| crystal | space group | case | functional | remark | result |
|---|---|---|---|---|---|
| CH3C(CH3)NCH adsorbed on Ni/Si-terminated NiSi(111) | - | - | rev-vdW-DF2 | this method missed its lab check | energy of formation from CH$_{4}$(g), NH$_{3}$(g) and H$_{2}$(g) 2.90 eV |
| H_i in a-In-Ga-Zn-O (In:Ga:Zn = 10:1:1) | - | mean over 6 sites with 2 In around the hydroxyl's O, Fermi level at the conduction band minimum, against ½H2 | HSE06 | a learned potential made the glass; not checked against measurements | E^f (q = +1) -1.40 eV |
| interstitial hydrogen near the interface between amorphous HfO$_{2}$ and the underlying amorphous InGaZnO$_{4}$ | - | 3.3 Å from interface 2 on the amorphous HfO$_{2}$ side, bonded to 1 O when charged +1 and to 1 Hf + 1 In when charged -1, E$_{F}$ at the valence-band top of amorphous InGaZnO$_{4}$, relative to molecular H$_{2}$ | HISS | one site in one model; its depth differs with its charge; not checked against measurements | defect formation energy E$_{f}$ for q = -1 4.77 eV |
| Cl interstitial in an amorphous In-Ga mixed oxide (In:Ga = 1:5 by moles of metal) | - | at a site hosting a chloride anion at q = -1, Cl coordinated to Ga (2.51 Å) and In (2.64 Å), E$_{F}$ = E$_{C}$, ½Cl$_{2}$ reference | HSE06 | a learned potential made the glass; not checked against measurements; one site in one model | E^f (q = -1) -0.60 eV |
| MoCp2 adsorbed on Si-terminated tetragonal MoSi2(112) | - | - | RPBE//rev-vdW-DF2 | the same calculation in rev-vdW-DF2 missed its lab check | formation energy, ΔE$_{form}$, using solid Mo, CH$_{4}$ gas and H$_{2}$ gas as references 13.03 eV |
| F interstitial in an amorphous In-Ga mixed oxide (In:Ga = 1:1 by moles of metal) | - | site of a threefold-coordinated fluoride anion at charge -1, F bound to Ga at 2.02 and 2.06 Å and In at 2.40 Å, E$_{F}$ at the bottom of the conduction band, ½F$_{2}$ reference | HISS | a learned potential made the glass; not checked against measurements; one site in one model | E^f (q = -1) -3.51 eV |
| a Si vacancy near the interface of SiO2 on Si0.75Ge0.25(001) strained to Si | - | 4.8 Å into the Si0.75Ge0.25 from interface 2, at a site bonded to 1 Ge + 3 Si, Fermi level at the VBM of Si0.75Ge0.25, against Si | r²SCAN | one site in one model; a nearby site is lower; a lower state of another sort isn't counted; includes a wider rearrangement of the stack; not checked against measurements | defect formation energy E$_{f}$ for q = -2 4.27 eV |
| substitutional N at the O site in amorphous In$_{2}$O$_{3}$ | - | former O site (4 × In, originally 2.15, 2.17, 2.20, 2.33 Å), E$_{F}$ at CB edge, vs. 1/2 N$_{2}$ and 1/2 O$_{2}$ | HSE06 | a learned potential made the glass; not checked against measurements, and a related check on crystals missed; a single hole may be bound too weakly; one site in one model | E^f (q = 0) 4.60 eV |
| interstitial O in amorphous In-Ga-Zn oxide (In:Ga:Zn = 1:3:6) | - | at a site where it rests at charge 0 as a peroxide ion, with O bonded to Ga at 1.88 Å, Zn at 2.04 Å, and O bonded to Ga at 1.99 Å, Zn at 2.00 Å, Fermi level at the conduction band minimum, against ½O2 | r²SCAN | a learned potential made the glass; not checked against measurements, and a related check on crystals missed; a single hole may be bound too weakly; one site in one model; a lower form of another sort isn't counted | E^f (q = -1) 0.32 eV |
| BH$_{2}$ adsorbate on Co(0001) | - | - | rev-vdW-DF2 | this method missed its lab check | energy of formation from BH$_{3}$(g) and H$_{2}$(g) -1.73 eV |
| CNH adsorbate on Ru(10$\bar{1}$5) | - | - | r2SCAN+rVV10//rev-vdW-DF2 | the same calculation in rev-vdW-DF2 missed its lab check | energy of formation from CH$_{4}$(g), NH$_{3}$(g) and H$_{2}$(g) 0.43 eV |
| N_O in low-density a-InGaZnO$_{4}$ (4.75 g/cm³) | - | O site originally coordinated by Ga (1.84 Å) and two In (2.04, 2.11 Å), E$_{F}$ at the CBM, referenced to ½N$_{2}$ and ½O$_{2}$ | r²SCAN | a learned potential made the glass; not checked against measurements, and a related check on crystals missed; one site in one model | E^f (q = -1) 4.37 eV |
| RhHCl$_{2}$ adsorbed on the Al/Rh-terminated RhAl(110) surface | - | - | optB88-vdW//rev-vdW-DF2 | the same calculation in rev-vdW-DF2 missed its lab check | formation energy, ΔE$_{form}$, using solid Rh, HCl gas and H$_{2}$ gas as references -1.92 eV |
| Si vacancy (V_Si) near the interface of a coherent Si$_{0.5}$Ge$_{0.5}$ film on Si(001) | - | 4.9 Å into the Si0.5Ge0.5 from interface 1, at a site bonded to 2 Ge + 2 Si, Fermi level at the VBM of Si0.5Ge0.5, against Si | r²SCAN | one site in one model; not checked against measurements | defect formation energy E$_{f}$ for q = 0 2.90 eV; defect formation energy E$_{f}$ for q = -1 3.04 eV; defect formation energy E$_{f}$ for q = -2 3.43 eV |
| SiF$_{2}$I(ads) on the mixed Si–Ti termination of C54-TiSi$_{2}$(131) (unit cell edges a < b < c) | - | - | rev-vdW-DF2 | this method missed its lab check | ΔE$_{f}$ [HF(g)/SiH$_{4}$(g)/HI(g)/H$_{2}$(g) reference] -5.24 eV |
| Ir(211) with adsorbed SiHOC(CH$_{3}$)(CHC(CH$_{3}$)(O)) | - | - | optB88-vdW//rev-vdW-DF2 | the same calculation in rev-vdW-DF2 missed its lab check | ΔE$_{f}$ [CH$_{4}$(g)/H$_{2}$O(g)/SiH$_{4}$(g)/H$_{2}$(g) reference] 0.87 eV |
| BHOH adsorbate on Mo(110) | - | - | rev-vdW-DF2 | this method missed its lab check | energy of formation from BH$_{3}$(g), H$_{2}$O(g) and H$_{2}$(g) -2.96 eV |
| CH$_{3}$CC on N-terminated ε-TaN(10$\bar{1}$1) | - | - | RPBE//rev-vdW-DF2 | the same calculation in rev-vdW-DF2 missed its lab check | energy of formation from CH$_{4}$(g) and H$_{2}$(g) 3.33 eV |
| one added water molecule (whole or as two hydroxyls) in amorphous In-Ga-Zn oxide (In:Ga:Zn = 1:3:2) | - | at a site beside a void where it rests at charge 0 as two hydroxyls, with O bonded to Zn at 2.09 Å, In at 2.27 Å, In at 2.31 Å, and O bonded to Ga at 2.00 Å, Ga at 2.05 Å, Fermi level at the conduction band minimum, against water vapour | HSE06 (relaxed in HSE06) | a learned potential made the glass; not checked against measurements, and a related check on crystals missed; without dispersion; one site in one model | E^f (q = 0) -0.43 eV |
| CH$_{2}$CH$_{2}$CHC adsorbate on Rh(211) | - | - | r2SCAN+rVV10//rev-vdW-DF2 | the same calculation in rev-vdW-DF2 missed its lab check; the slab's lower magnetic state isn't used | energy of formation from CH$_{4}$(g) and H$_{2}$(g) 3.13 eV |
| surface-bound SiHN(CH$_{3}$)$_{2}$ on (210)-oriented HfSi (silicon termination, axial lengths b < c < a) | - | - | r2SCAN+rVV10//rev-vdW-DF2 | the same calculation in rev-vdW-DF2 missed its lab check | ΔE$_{f}$ [CH$_{4}$(g)/NH$_{3}$(g)/SiH$_{4}$(g)/H$_{2}$(g) reference] 0.35 eV |
| Cu | Fm$\bar{3}$m | Cu divacancy | r²SCAN | this method missed its lab check on diffusion in compounds, but not in pure metals | formation energy 2.27 eV |
| interstitial O$_{2}$ in a-InGaZnO with In:Ga:Zn = 4:1:1 | - | vs. gas-phase O$_{2}$, Fermi level set to the CB edge, site by a void, relaxed structure for q = 0: triplet O$_{2}$, zero metal coordination on each O | HSE06 (relaxed in HSE06) | a learned potential made the glass; not checked against measurements, and a related check on crystals missed; without dispersion; one site in one model | E^f (q = 0) 1.25 eV; E^f (q = -1) 0.42 eV; E^f (q = -2) -0.36 eV |
| Co(CO) adsorbed on (100)-oriented, Co/Si-terminated CoSi after prior adsorption of 9.4 SiCl per nm² | - | simulation cell of 1.17 nm² in the surface plane | rev-vdW-DF2 | this method missed its lab check on clean surfaces; the layer rearranges into a higher form than its reference, and a lower one may exist | formation energy relative to Co(s), CH$_{4}$(g), H$_{2}$O(g) and H$_{2}$(g) 1.56 eV; adsorption energy difference from the bare surface (positive if weaker) -0.14 eV |
| AlH$_{3}$F adsorbed on the Al-terminated Al$_{3}$Ta(110) surface | - | - | r2SCAN+rVV10//rev-vdW-DF2 | the same calculation in rev-vdW-DF2 missed its lab check; some starts fell apart, so it may be short-lived | formation energy, ΔE$_{form}$, using solid Al, HF gas and H$_{2}$ gas as references -2.70 eV |
| MoO(OH)Br$_{2}$ adsorbed on the Si-terminated Mo$_{3}$Si(110) surface | - | - | RPBE//rev-vdW-DF2 | the same calculation in rev-vdW-DF2 missed its lab check | formation energy relative to Mo(s), HBr(g), H$_{2}$O(g) and H$_{2}$(g) -2.28 eV |
| Al(N(CH$_{3}$)$_{2}$)F adspecies on (110)-oriented, aluminum-terminated Al$_{3}$Ti | - | - | optB88-vdW//rev-vdW-DF2 | the same calculation in rev-vdW-DF2 missed its lab check | ΔE$_{form}$, energy zero set by solid Al and CH$_{4}$, NH$_{3}$, HF and H$_{2}$ gases -1.70 eV |
| O_i in a-In-Ga-Zn-O (In:Ga:Zn = 2:3:1) | - | mean over sites, E$_{F}$ = E$_{c}$, versus ½O$_{2}$ | r²SCAN | a learned potential made the glass; not checked against measurements, and a related check on crystals missed | E^f (q = 0) 0.79 eV; E^f (q = -2) -1.09 eV |
| chlorine substituting for oxygen in amorphous indium gallium zinc oxide (In:Ga:Zn = 2:1:2) | - | O site originally coordinated by two Zn (2.03, 2.08 Å) and two In (2.11, 2.25 Å), Fermi level at the CBM, relative to ½Cl$_{2}$ and ½O$_{2}$ | r²SCAN | a learned potential made the glass; not checked against measurements; one site in one model; in a larger cell the conduction band may take its electrons; includes a lasting rearrangement of the glass | E^f (q = -1) 2.07 eV |
| Ni(tmeda)(CH3)Cl adsorbed on Ni(111) | - | tmeda: tetramethylethylenediamine | RPBE//rev-vdW-DF2 | the same calculation in rev-vdW-DF2 missed its lab check | ΔE$_{form}$, energy zero set by solid Ni and CH$_{4}$, NH$_{3}$, HCl and H$_{2}$ gases 8.36 eV |
| an O vacancy near the interface of monoclinic HfO2(001) on amorphous SiO2 | - | 4.6 Å into the amorphous SiO2 from interface 2, at a site bonded to 2 Si, Fermi level at the VBM of monoclinic HfO2, against O2 molecules | HISS | one site in one model; not checked against measurements | defect formation energy E$_{f}$ for q = +1 3.87 eV; defect formation energy E$_{f}$ for q = 0 5.54 eV |
| SiCl2N(C(CH3)(NCH3))(CH3) adsorbed on Si-terminated IrSi(011) (axes b < a < c) | - | - | rev-vdW-DF2 | this method missed its lab check; some starts fell apart, so it may be short-lived | ΔE$_{form}$ against gas-phase CH$_{4}$, NH$_{3}$, SiH$_{4}$, HCl and H$_{2}$ -0.57 eV |